Calculated properties

Formula & Symmetry & Case & Functional & Remark & Result \\
\hline
amorphous-phase Ta$_{36}$Si$_{54}$N$_{10}$ & - & melt-quenched & PBEsol & a learned potential made the glass & density of states at the Fermi level 0.42 states/(eV atom) \\
(101) surface of α-cristobalite SiO$_2$ with 4.9 Q³ silanols/nm² & - & band of the N-N stretch of NH2 bonded to Hf and N (mixed with the wag of NH2 bonded to Hf and N; one mode per cell) at the reacting site after the step O-HfCl3* + N2H4 → O-HfCl2(NHNH2)* + HCl (earlier: HfCl4 binds at O-H and loses Cl as HCl), 1.6 nm² cell & r2SCAN+rVV10 & such values missed their lab check in r2SCAN+rVV10; the product may have lower forms & harmonic vibrational frequency 903 cm^-1; harmonic frequency ω of the deuterated analog (D for H) 736 cm^-1 \\
precursor complex in the gas-phase ligand metathesis of Al(CH$_3$)$_2$Cl with AlI$_3$ giving Al(CH$_3$)ClI and Al(CH$_3$)I$_2$ & - & singlet & PW6B95-D3(BJ)//ωB97X-D3(BJ) & not checked against measurements & enthalpy change from the free reactants at 298 K -123.7 kJ/mol \\
nitrogen incorporated in place of oxygen in a low-density amorphous InGaZnO$_4$ network (mass density 5.24 g/cm³) & - & at an O site originally bonded to Ga at 1.82 Å, Ga at 1.89 Å, Zn at 2.03 Å & DD-PBE0 & a learned potential made the glass; not checked against measurements, and a related check on crystals missed; a single hole may be bound too weakly; one site in one model & (+1/0) defect level below the bottom of the conduction band 2.14 eV; (0/−1) defect level below the bottom of the conduction band 1.26 eV; (+1/0) defect level above the top of the valence band 1.46 eV; (0/−1) defect level above the top of the valence band 2.35 eV \\
gas-phase dissociation PdH(acac) → PdH + acac & - & acac: acetylacetonato & B2GP-PLYP-D3(BJ)//ωB97X-D3(BJ) & not checked against measurements & 0 K bond dissociation energy 2.71 eV \\
CdS (cadmium sulfide) & No. 186 & substitutional Hg solute on the Cd site at the (0001) deformation fault (I2), charge 0 & HSE06 on r2SCAN geometries & not checked against measurements & segregation energy at the site closest to the fault plane (negative = bound) -0.010 eV \\
polar orthorhombic (Pca21) HfO2 with Ni on 9.38% of the cation sites and compensating vacancies on 4.69% of the O sites & - & stress-free, one quasi-random Hf29Ni3O61 cell, single domain, axis 1 the long one and 3 along the polarization as counted from fluorite & HSE06 & not checked against measurements & elastic constant C$_{44}$ 69 GPa; elastic constant C$_{55}$ 70 GPa; elastic constant C$_{66}$ 88 GPa \\
gas-phase reaction HfEt(OMe)3 → HfEt(OMe)2 + OMe & - & - & PBE0-D3(BJ) & - & Hf-O internuclear distance to the outgoing ligand in the undissociated reactant 1.911 angstrom; total Mayer-Wiberg bond order to the leaving ligand 1.01; relaxed force constant of the bond that breaks 406 N/m; QTAIM charge of the leaving ligand in the reactant -0.66 e; D$_e$ (frozen fragment geometries) 525 kJ/mol \\
amorphous In-Ga-Zn oxide (In:Ga:Zn = 2:1:1) & - & O atom (bonded to 1 Ga and 2 Zn; 3.48 Å from the defect) at interstitial H (charge +1; as a hydroxyl; nearest metals Zn at 2.4 Å, Ga at 2.5 Å, In at 2.7 Å, Zn at 2.8 Å and Ga at 3.1 Å) & r²SCAN & such values missed their lab check; a learned potential made the glass & C_Q(¹⁷O) 4.35 MHz; electric field gradient asymmetry parameter 0.39 \\
gas-phase dissociation SiF2(SMe) → SiF2 + SMe & - & - & B2GP-PLYP-D3(BJ)//ωB97X-D3(BJ) & not checked against measurements & 0 K bond dissociation energy 1.65 eV \\
the aqueous cleavage of the Si-N bond of Si(NH2)3-N(SiH3)2 (a cluster model of silicon nitride) by HO2⁻ (keeping its O-O bond) & - & 3 further explicit waters, etchant at 1 mol/L, associative path & ωB97M-V/SMD//B3LYP-D4 & this method missed its lab check; ωB97M-V's Si-N barriers are far below those from measured etch rates & maximum Gibbs energy rise from the reactants or any minimum to a later transition state at 25 °C 72.8 kJ/mol; per-bond log10 TST rate (rate in s⁻¹) for 1 M etchant at T = 25 °C 0.0; log10 of the bimolecular Eyring rate constant per bond (L mol⁻¹ s⁻¹, 25 °C, dilute limit) 0.0 \\
N2H4 adsorbed on bare Si0.5Ge0.5(100), with buckled dimers (p(2×2)) & - & coverage 0.82 per nm², intact & r2SCAN+rVV10 & one random arrangement of the alloy & E$_{def}$(surface) 0.21 eV; adsorbate distortion energy 0.14 eV; adsorbate-surface interaction energy E$_{int}$ at the adsorbed geometry -2.18 eV; ΔE$_c$,nl on adsorption (nonlocal dispersion term) -0.18 eV; change in zero-point energy upon adsorption 0.09 eV; top harmonic vibrational wavenumber of the adsorbate 3440 cm^-1 \\
single N atom inserted into amorphous Ta$_4$N$_5$ & - & mean over cells & r²SCAN & not checked against measurements; an unconverged hop may be higher; exchange with the host's own atoms wasn't searched, and may be easier; a learned potential made the glass & zero-point correction to the activation energy of permeation (from N2 gas) 0.01 eV \\
gas-phase reaction Al(mmp)3 → Al(mmp)2 + mmp & - & mmp: 1-methoxy-2-methyl-2-propoxo & ωB97M(2)//PBE0-D3(BJ) & not checked against measurements & bond dissociation energy at 298 K (as an enthalpy) 523.1 kJ/mol \\
SiHI$_2$ adsorbed on Si-terminated NbSi$_2$(10-12) precovered with 6.5 Br per nm² & - & 1.53 nm² cell & rev-vdW-DF2 & this method missed its lab check on clean surfaces; the surface itself rearranges; the layer rearranges into a higher form than its reference, and a lower one may exist & formation energy taking HI(g), SiH$_4$(g) and H$_2$(g) as reference states -1.40 eV \\
near-interface V_O, a-Al$_2$O$_3$ on bixbyite In$_2$O$_3$(001) & - & 1.9 Å into the amorphous Al2O3 from interface 1 & r²SCAN & one site in one model; one charge is only metastable; includes a wider rearrangement of the stack; a lower structure may be missing; the same calculation in HSE06 missed its lab check & +2/0 transition level above the VBM of bixbyite In$_2$O$_3$ 3.59 eV \\
surface reaction SiH$_2$N(C(CH$_3$)(NCH$_3$))(CH$_3$)(ads) → Me-amd(ads) + SiH$_2$(ads) on Ru(10-15) & - & Me-amd: N,N'-dimethylacetamidinate & r2SCAN+rVV10//rev-vdW-DF2 & not checked against measurements & reaction energy at infinite separation of the adsorbed species -0.27 eV \\
TaN (tantalum nitride) & No. 225 & in shear on (110) along [1-10], other stresses relaxed & PBEsol & the same calculation in r2SCAN missed its lab check; in r2SCAN the structure is unstable, or nearly so, even before it's strained; earlier instabilities weren't tested & τ$_{ideal}$ (true shear stress, first peak) 24.5 GPa \\
gaseous PH(CF3) & - & name: hydrido(trifluoromethyl)phosphorus & ωB97M-V//ωB97X-D3(BJ) & - & P 3p character of the orbital vacated on vertical ionization 93 %; F 2p character of the orbital vacated on vertical ionization 4 %; r$_{rms}$ (ionized orbital, vertical ionization) 1.4 angstrom \\
reaction Rh(acac)(cod)* → Rh(acac)* + cod* on Rh(111) precovered with 10.2 Si per nm² & - & 1.57 nm² cell, acac: acetylacetonate, cod: 1,5-cyclooctadiene & r2SCAN+rVV10//rev-vdW-DF2 & the same calculation in rev-vdW-DF2 missed its lab check on clean surfaces' barriers; a bond is so stretched that an adsorbate may be little more than its pieces; an adsorbed state may be short-lived; the barrier may be far too high, as the path may not begin at the reactant's lowest pose; the surface itself rearranges; only an estimate, as no saddle converged; the slab's lower magnetic state isn't used & transition-state energy relative to the adsorbed reactant 1.81 eV \\
CCHCHC* dissociation into CHCHC* and C* on Mo(321) & - & - & harmonic transition-state theory on r2SCAN+rVV10//rev-vdW-DF2 & the same calculation in rev-vdW-DF2 missed its lab check on barriers & log10(k$_f$/s⁻¹) at 200 °C 4.4; log10(k$_f$/s⁻¹) at 300 °C 5.9; log10(k$_f$/s⁻¹) at 400 °C 6.9; log10 of the site-normalized backward rate constant in s⁻¹ at unit coverages, 300 °C 4.3 \\
e + NiHCl → H + NiCl+ + 2e (dissociative ionization, gas phase) & - & - & PBE0-D3(BJ)//ωB97X-D3(BJ) & not checked against measurements & thermodynamic threshold energy at 0 K 11.46 eV \\
monoclinic (P21/c) ZrO2 with Ca on 3.12% of the cation sites and compensating vacancies on 1.56% of the O sites & - & stress-free, one quasi-random Zr31CaO63 cell & r2SCAN+rVV10 & not checked against measurements & energy above the polar orthorhombic phase (Pca2_1) -28.9 meV per formula unit \\
the Σ3 (22-1)/(001)[1-10] asymmetric tilt grain boundary in fcc Ir & - & - & r²SCAN & this method missed its lab check & grain-boundary energy γ$_{GB}$ 1.398 J m⁻²; excess volume per unit interface area 0.26 angstrom \\